formula  space group  system  theory  result
AgVF$_{6}$ (silver vanadium fluoride)  C2/m  H$_{i}^{0}$, 32-atom cell  PBEsol  net spin magnetic moment per cell 1 μ_B; largest single-site spin moment (m$_{max}$) 0.454 μ_B
Si$_{2}$CSn (100) surface  Fmm2  16.5 Å film  PBEsol  IP 4.75 eV
Y2H2BrI3  P3m1  neutral Li interstitial, 32-atom cell, from the pure elements  vdW-DF-cx  defect formation enthalpy ΔH$_{f}$ 0.48 eV
AgBS$_{2}$ (001) surface  C2/c  11.6 Å film  BEEF-vdW  CBM depth below vacuum 4.20 eV